Simulation summary

formula; space group; system; functional; remark; ionization potential (IP) [eV]
B₂CS; #122; (110) face, film 10.2 angstroms in thickness; MVS; -; 5.46
Se₄SnZr; -; two-dimensional structure; AM05; -; 5.97
Ca2LaSbO6; P21/c; (001) surface, 8.2 Å film; r²SCAN; doubtful: the cells may differ in a second way, such as a distortion that only some of them made, so their differences needn't come from the stated change; 4.89
Ba₄OP₂; #64; (110) face, film 6.5 angstroms in thickness; GGA-PBEsol; -; 2.51
Cd₄HgS₂Se₃; #160; (112̄0) face, film 4.2 angstroms in thickness; HSE; -; 6.28
aluminium oxychloride; -; point defect V_Cl (q = 0) in a sheet, supercell of 24 atoms; r²SCAN; doubtful; 6.04
Al₃RhS₆; #148; (112̄0) face, film 9.0 angstroms in thickness; r²SCAN+D3(BJ)-ATM; -; 6.56
BeCdSe₂; #122; (110) face, film 6.0 angstroms in thickness; HSE; -; 6.55
vanadium dioxide; #87; (100) face, film 15.0 angstroms in thickness; HSE; -; 6.55
PbClI; P4/nmm; (100) surface, 11.8 Å film; DFT-LDA; -; 6.61
CdPb₄Te₅; -; slab cut parallel to the (100) plane, around 8 Å thick, {322} surface in the parent cubic setting, substitutional Se on the outermost Te sites; HSE; -; 4.85
monoclinic aluminium niobate; -; (110) face, film 7.2 angstroms in thickness; GGA-PBEsol; -; 7.17
Lu2TiO5; Cmcm; (001) surface, 10.3 Å film; HSE03; -; 5.29
Ga₂In₃P₄Sb; #8; (010) face, film 8.2 angstroms in thickness; r²SCAN; -; 5.36
Al₂As₃In; #31; (100) face, film 4.1 angstroms in thickness; MS0; -; 5.70
BaFeO₆Os; #149; (112̄0) face, film 10.2 angstroms in thickness; HSE; doubtful: this k-mesh is coarse for a metal; 6.12